Computed values

transition-state theory on HSE06-D3(BJ)//r2SCAN+rVV10 run on amorphous HfO₂ with 6.7 OH/nm², reaction Hf(NMe2)4 → HfC8H24N4(H)* (in which the surface's O-H bond parts, with what it took from the surface in brackets; Hf(NMe2)4 = tetrakis(dimethylamido)hafnium) at a full inhibitor layer of dichlorodimethylsilane (bound by SiMe2Cl2 + H* → SiC2H6Cl* + HCl; 3.3 per nm²), less one molecule per cell,, 1.19 nm² cell, gas at 10 Pa (remark: not checked against measurements; a product has no bond to the surface, and might desorb; one patch of a glass that a learned potential made; the product can fall back, so it assumes a further step that takes 1 s; with estimated vibrations) finished: log10 of the site-normalized net reaction rate in s⁻¹ at 150 °C, with competing channels neglected = -15.7, log10 of the site-normalized net reaction rate in s⁻¹ at 250 °C, with competing channels neglected = -16.7, log10 of the site-normalized net reaction rate in s⁻¹ at 350 °C, with competing channels neglected = -17.3
transition-state theory on optB88-vdW//r2SCAN+rVV10 run on W(110)-(2×1)-O (0.5 ML, threefold hollow sites), reaction Ru(tmm)(CO)3 → Ru(CO)3* + tmm* (Ru(tmm)(CO)3 = tricarbonyl(trimethylenemethane)ruthenium), 1.13 nm² cell, gas at 10 Pa (remark: r2SCAN+rVV10 missed its lab check on sticking probabilities; a bond of the adsorbed molecule is much longer than in the gas; a lower, reacted state exists; a structure isn't fully relaxed; the saddle covers only part of the step; the saddle may be that of another motion; with estimated vibrations) finished: log10 of the rate constant from the adsorbed state in s⁻¹ at 250 °C = 4.6
transition-state theory on r2SCAN+rVV10 run on clean Cu(111), bis(2,4-dimethylpentadienyl)ruthenium adsorbed, 1.48 nm² cell, gas at 10 Pa finished: log10 of the equilibrium fractional coverage by the intact molecule at 250 °C, ignoring reactions = -2.4
rev-vdW-DF2//r2SCAN+rVV10 run on clean Ru(0001), reaction Al(iBu)3 → C12H26Al* + H* (by C-H scission; Al(iBu)3 = triisobutylaluminium) at a full inhibitor layer of butanethiol (bound by BuSH → C4H9S* + ½ H2; 5.7 per nm²), 1.57 nm² cell (remark: not checked against measurements; from a constrained structure, not a true saddle; the inhibitors move aside, over an unknown barrier) finished: ΔE_TS (vs. separated reactants) = 3.29 eV, activation energy from the adsorbed state = 3.90 eV, E_TS(inhibited) − E_TS(uninhibited), each at its best site = 5.47 eV
HSE06-D3(BJ)//r2SCAN+rVV10 run on amorphous SiO₂ with 4.1 OH/nm², reaction O-[C3H9Si]* + Si(OH)(OtBu)3 → O-Si(OtBu)3* + [C3H9Si]OH (Si(OH)(OtBu)3 = tris(tert-butoxy)(hydroxy)silane) at a full inhibitor layer of (dimethylamino)trimethylsilane (bound by SiMe3(NMe2) + H* → SiC3H9* + C2H7N; 2.8 per nm²), less one molecule per cell,, 1.45 nm² cell (remark: not checked against measurements; one patch of a glass that a learned potential made; the slab has a lower form) finished: energy of the adsorbed products relative to the separated reactants = 0.15 eV, energy of the separated products relative to the separated reactants = 0.46 eV
transition-state theory on rev-vdW-DF2//r2SCAN+rVV10 run on bare (100) face of TiN, reaction [C4H11O3Si]* + Mo(CO)6 → [C4H11O3Si]Mo(CO)5* + CO at a full inhibitor layer of butyltrihydroxysilane (bound by Si(nBu)(OH)3 → SiC4H11O3* + ½ H2; 5.6 per nm²), less one molecule per cell,, 1.78 nm² cell, gas at 10 Pa (remark: not checked against measurements; a higher saddle may lie on the way; a structure isn't fully relaxed; from a constrained structure, not a true saddle; with estimated vibrations) finished: log10 of the back-reaction rate constant in s⁻¹ at 250 °C = 3.8, log10 of the fraction of impinging molecules that react at 250 °C = -32.0